hexagonal GaNiLa$_3$S$_7$ (space group P6$_3$), for T = 600 K by DFT-r2SCAN -> κ$_L$ 1.0 W/mK, κ$_{lat}$ without phonon-isotope scattering 1.0 W/mK, phonon thermal conductivity κ$_{ph}$ in grains of size 100 nm 0.83 W/mK, thermal diffusivity due to phonons 0.56 mm²/s, C$_V$ 1.78 MJ/(m³ K), specific-heat-weighted anharmonic phonon linewidth in percent of frequency 5.4
monoclinic UNa$_2$Te$_2$O$_{10}$ (space group C2/m), for T = 300 K by DFT-r2SCAN -> κ$_{lat}$ (a axis) 0.88 W/mK, lattice thermal conductivity along [010] 4.5 W/mK, phonon thermal conductivity parallel to c 2.3 W/mK
zinc-blende InSb, for T = 600 K by r2SCAN+rVV10 -> κ$_L$ 6.4 W/mK, κ$_{lat}$ without phonon-isotope scattering 6.4 W/mK, phonon thermal conductivity κ$_{ph}$ in grains of size 100 nm 3.1 W/mK, thermal diffusivity due to phonons 5.4 mm²/s, C$_V$ 1.18 MJ/(m³ K), specific-heat-weighted anharmonic phonon linewidth in percent of frequency 2.6
Mg2GeS4 (space group I-42m), at 300 K by DFT-r2SCAN -> κ$_{lat}$ (a axis) 6.0 W/mK, lattice thermal conductivity along [010] 6.0 W/mK, phonon thermal conductivity parallel to c 8.2 W/mK
calcite-type ScBO3 (space group R-3c), at 600 K by DFT-r2SCAN -> κ$_L$ 8.5 W/mK, κ$_{lat}$ without phonon-isotope scattering 8.7 W/mK, phonon thermal conductivity κ$_{ph}$ in grains of size 100 nm 6.9 W/mK, thermal diffusivity due to phonons 2.4 mm²/s, C$_V$ 3.50 MJ/(m³ K), specific-heat-weighted anharmonic phonon linewidth in percent of frequency 2.5
In2SnSiP4 (space group Fmm2), at 600 K by DFT-r2SCAN (remark: metallic, and in good metals electrons carry most of the heat; the lattice part leaves out scattering by electrons, so may be too high) -> κ$_{lat}$ (a axis) 4.1 W/mK, lattice thermal conductivity along [010] 3.9 W/mK, phonon thermal conductivity parallel to c 3.1 W/mK
monoclinic ordered Bi$_2$Te$_{1.5}$Se$_{1.5}$ (space group Cm), for T = 300 K by r2SCAN+rVV10 -> κ$_{lat}$ (a axis) 0.61 W/mK, lattice thermal conductivity along [010] 2.1 W/mK, phonon thermal conductivity parallel to c 2.0 W/mK
Mn3CrO8 (space group P63mc), at 600 K by r2SCAN+U -> κ$_{lat}$ (a axis) 9.6 W/mK, lattice thermal conductivity along [010] 9.6 W/mK, phonon thermal conductivity parallel to c 8.4 W/mK
Ba3Rh2MoO9 (space group P63/mmc), at 600 K by DFT-r2SCAN -> κ$_{lat}$ (a axis) 2.3 W/mK, lattice thermal conductivity along [010] 2.3 W/mK, phonon thermal conductivity parallel to c 2.6 W/mK
tetragonal AlCu$_2$BSe$_4$ (space group I-4), for T = 600 K by DFT-r2SCAN -> κ$_{lat}$ (a axis) 2.3 W/mK, lattice thermal conductivity along [010] 2.3 W/mK, phonon thermal conductivity parallel to c 2.5 W/mK
monoclinic La$_2$N$_2$S (space group C2/c), for T = 600 K by DFT-r2SCAN -> κ$_{lat}$ (a axis) 1.6 W/mK, lattice thermal conductivity along [010] 1.8 W/mK, phonon thermal conductivity parallel to c 1.8 W/mK
monoclinic GeTe$_2$O$_6$ (space group P2$_1$/c), for T = 600 K by DFT-r2SCAN -> κ$_L$ 3.5 W/mK, κ$_{lat}$ without phonon-isotope scattering 3.5 W/mK, phonon thermal conductivity κ$_{ph}$ in grains of size 100 nm 2.6 W/mK, thermal diffusivity due to phonons 1.4 mm²/s, C$_V$ 2.47 MJ/(m³ K), specific-heat-weighted anharmonic phonon linewidth in percent of frequency 3.0
orthorhombic BaTe$_2$O$_6$ (space group Cmcm), for T = 300 K by DFT-r2SCAN -> κ$_L$ 1.8 W/mK, κ$_{lat}$ without phonon-isotope scattering 1.8 W/mK, phonon thermal conductivity κ$_{ph}$ in grains of size 100 nm 1.6 W/mK, thermal diffusivity due to phonons 0.82 mm²/s, C$_V$ 2.18 MJ/(m³ K), specific-heat-weighted anharmonic phonon linewidth in percent of frequency 3.6
tetragonal CaMnSe$_2$O$_8$ (space group I-4m2), for T = 300 K by r2SCAN+U -> κ$_L$ 1.6 W/mK, κ$_{lat}$ without phonon-isotope scattering 1.6 W/mK, phonon thermal conductivity κ$_{ph}$ in grains of size 100 nm 1.5 W/mK, thermal diffusivity due to phonons 0.69 mm²/s, C$_V$ 2.37 MJ/(m³ K), specific-heat-weighted anharmonic phonon linewidth in percent of frequency 5.7
orthorhombic DySeO$_3$Cl (space group Pnma), for T = 300 K by DFT-r2SCAN -> κ$_L$ 2.2 W/mK, κ$_{lat}$ without phonon-isotope scattering 2.2 W/mK, phonon thermal conductivity κ$_{ph}$ in grains of size 100 nm 1.7 W/mK, thermal diffusivity due to phonons 1.2 mm²/s, C$_V$ 1.81 MJ/(m³ K), specific-heat-weighted anharmonic phonon linewidth in percent of frequency 2.9
monoclinic GaIn$_2$BiS$_6$ (space group P2$_1$/m), for T = 300 K by r2SCAN+rVV10 -> κ$_L$ 2.1 W/mK, κ$_{lat}$ without phonon-isotope scattering 2.1 W/mK, phonon thermal conductivity κ$_{ph}$ in grains of size 100 nm 1.5 W/mK, thermal diffusivity due to phonons 1.3 mm²/s, C$_V$ 1.63 MJ/(m³ K), specific-heat-weighted anharmonic phonon linewidth in percent of frequency 2.6